Computed values

| Formula | Method | Remark | Result |
|---|---|---|---|
| tetragonal BaTiO3 (100) covered by tetragonal AgLaOS (102) | r2SCAN+rVV10 | - | ideal work of separation 1.54 J/m^2; closest atomic contact across the interface 1.92 Å; dipole potential step across the interface -0.672 eV |
| tetragonal MnF2 (100) covered by cubic Fe3O4 (110) | r2SCAN+rVV10 | this method failed a lab check: work of separation | ideal work of separation 0.968 J/m^2 |
| cubic Si (110) covered by tetragonal InGaP2 (100) [zincblende (110)], lattice match 3 | r2SCAN+rVV10 | - | ideal work of separation 2.75 J/m^2; closest atomic contact across the interface 2.26 Å; dipole potential step across the interface -0.0129 eV |
| cubic Cs2GeF6 (110) covered by bcc K (110) | r2SCAN+rVV10 | this method failed a lab check: work of separation | ideal work of separation 0.228 J/m^2 |
| tetragonal Ba2SnO4 (001) covered by cubic Ge (110), lattice match 2 | r2SCAN+rVV10 | - | ideal work of separation 0.589 J/m^2; closest atomic contact across the interface 1.94 Å; dipole potential step across the interface 3.22 eV |
| P-3m1 Sb2Te(0001) on P21/m ZrSe3(001) | r2SCAN+rVV10 | this method failed a lab check: work of separation | ideal work of separation 0.329 J/m^2 |
| monoclinic HfSe3 (001) covered by cubic TbNiSb (110), lattice match 2 | r2SCAN+rVV10 | - | ideal work of separation 1.07 J/m^2; closest atomic contact across the interface 2.43 Å; dipole potential step across the interface -1.11 eV |
| antifluorite Na2O (110) covered by zinc-blende BeTe (110), lattice match 2 | r2SCAN+rVV10 | - | ideal work of separation 1.47 J/m^2; closest atomic contact across the interface 1.45 Å; dipole potential step across the interface 3.06 eV |
| tetragonal SnO2 (100) covered by cubic MgS (100), lattice match 2 | r2SCAN+rVV10 | - | ideal work of separation 0.751 J/m^2; closest atomic contact across the interface 1.99 Å; dipole potential step across the interface -1.56 eV |
| Fd-3m Pd13Te3(111) on Pm-3m NdCd(111) | r2SCAN+rVV10 | - | ideal work of separation 3.93 J/m^2; closest atomic contact across the interface 2.70 Å; V_CPD 2.09 eV |
| trigonal CaZn2P2 (0001) covered by tetragonal ZrO2 (100) | r2SCAN+rVV10 | - | ideal work of separation 1.23 J/m^2; closest atomic contact across the interface 2.04 Å; dipole potential step across the interface -1.26 eV |
| half-Heusler VFeSb (110) covered by hexagonal AgCoO2 (10-10) | r2SCAN+rVV10 | - | ideal work of separation 1.92 J/m^2; closest atomic contact across the interface 1.75 Å; dipole potential step across the interface 0.885 eV |
| tetragonal Cu2HgGeS4 (110) covered by hexagonal BN (0001) | r2SCAN+rVV10 | - | ideal work of separation 0.205 J/m^2; closest atomic contact across the interface 3.08 Å; dipole potential step across the interface -0.194 eV |
| monoclinic V2O5 (001) covered by orthorhombic MoO3 (100) | r2SCAN+rVV10 | - | ideal work of separation 0.178 J/m^2; closest atomic contact across the interface 2.59 Å; dipole potential step across the interface 0.0642 eV |
| I4/mmm Ba2HfS4(101) on I-4 InPS4(100) | r2SCAN+rVV10 | - | ideal work of separation 0.561 J/m^2; closest atomic contact across the interface 2.45 Å; dipole potential step across the interface -1.23 eV |
| 4H SiC (10-10) covered by cubic TiRu (100) | r2SCAN+rVV10 | this method failed a lab check: work of separation | ideal work of separation 3.99 J/m^2 |
| P-3m1 PtSe2(0001) on F-43m BP(111)B | r2SCAN+rVV10 | this method failed a lab check: work of separation | ideal work of separation 0.573 J/m^2 |
| Pmmm KAuO2(011) on F-43m AlSb(110) | r2SCAN+rVV10 | - | ideal work of separation 0.730 J/m^2; closest atomic contact across the interface 1.76 Å; dipole potential step across the interface -0.401 eV |
| hexagonal BN (0001) covered by cubic Ge (111) | r2SCAN+rVV10 | - | ideal work of separation 0.269 J/m^2; closest atomic contact across the interface 3.37 Å; dipole potential step across the interface 0.538 eV |
| fluorite CaF2 (111) covered by cubic BaSe (100) | r2SCAN+rVV10 | - | ideal work of separation 0.375 J/m^2; closest atomic contact across the interface 2.70 Å; dipole potential step across the interface -0.0234 eV |
| Fm-3m TaC(100) on P4/mmm TiAl(001) | r2SCAN+rVV10 | - | ideal work of separation 4.12 J/m^2; closest atomic contact across the interface 2.12 Å; V_CPD -1.04 eV |
| c-BN (110) covered by rhombohedral PdCoO2 (01-12) | r2SCAN+rVV10 | this method failed a lab check: work of separation | ideal work of separation 0.979 J/m^2 |
| tetragonal BaTiO3 (210) covered by orthorhombic InSbS3 (001) | r2SCAN+rVV10 | - | ideal work of separation 0.640 J/m^2; closest atomic contact across the interface 1.96 Å; dipole potential step across the interface 1.58 eV |
| orthorhombic BaGeO3 (001) covered by hexagonal TaS2 (0001) | r2SCAN+rVV10 | this method failed a lab check: work of separation | ideal work of separation 0.341 J/m^2 |
| rock-salt TbN (100) covered by orthorhombic PtO2 (100) | r2SCAN+rVV10 | - | ideal work of separation 1.84 J/m^2; closest atomic contact across the interface 2.19 Å; dipole potential step across the interface 3.28 eV |
| bcc V (100) covered by orthorhombic PdGe (011), lattice match 2 | r2SCAN+rVV10 | - | ideal work of separation 3.68 J/m^2; closest atomic contact across the interface 2.45 Å; V_CPD 0.764 eV |
| R-3m KLaO2(10-14) on R-3c Al2O3(11-23) | r2SCAN+rVV10 | - | ideal work of separation 1.95 J/m^2; closest atomic contact across the interface 1.75 Å; dipole potential step across the interface -2.05 eV |
| hexagonal ZnO (0001)B covered by rhombohedral NaErS2 (0001), lattice match 2 | r2SCAN+rVV10 | - | ideal work of separation 1.56 J/m^2; closest atomic contact across the interface 2.26 Å |
| R-3c LaCuO3(10-14) on Amm2 BaTiO3(010) | r2SCAN+rVV10 | this method failed a lab check: work of separation | ideal work of separation 2.65 J/m^2 |
| rhombohedral Sb2Te3 (0001) covered by tetragonal BaWO4 (101) | r2SCAN+rVV10 | - | ideal work of separation 0.278 J/m^2; closest atomic contact across the interface 3.24 Å; dipole potential step across the interface -0.434 eV |
| C2/m TaSb2(001) on Fm-3m Rb2O(100), fit 2 | r2SCAN+rVV10 | this method failed a lab check: work of separation | ideal work of separation 0.905 J/m^2 |
| CrB-type TaB (010) covered by cubic LaSb (100) | r2SCAN+rVV10 | - | ideal work of separation 3.40 J/m^2; closest atomic contact across the interface 2.79 Å; V_CPD -0.603 eV |